Calculated properties

Bi2Te3, sheet, two layers, parallel, Te over Bi; RPBE+D3; conduction band minimum below the vacuum level 4.33 eV
CdSc<sub>2</sub>Se<sub>4</sub>, nanosheet, two layers, parallel, Se over Se; PBE+D3(BJ); conduction band minimum below the vacuum level 4.14 eV
ScSbSe<sub>2</sub>Te, nanosheet; HSE03 (remark: doubtful); conduction band minimum below the vacuum level 3.98 eV
germanium selenide (GeSe), nanosheet, two layers, turned 180°, Ge over a hollow; rev-vdW-DF2 (remark: doubtful); conduction band minimum below the vacuum level 4.71 eV
InGaS2, sheet, two layers, turned 180°, S over a hollow; PBE+D3(BJ) (remark: doubtful); conduction band minimum below the vacuum level 4.25 eV
MoSSe, nanosheet; PBE+D3(BJ) (remark: doubtful); conduction band minimum below the vacuum level 4.30 eV
ordered GaTe<sub>0.5</sub>Se<sub>0.5</sub>, nanosheet, two layers, parallel, Te over Se; r2SCAN+rVV10 (remark: doubtful); conduction band minimum below the vacuum level 4.47 eV
tungsten ditelluride (WTe<sub>2</sub>), nanosheet, two layers, turned 180°, Te over W; rev-vdW-DF2; conduction band minimum below the vacuum level 3.85 eV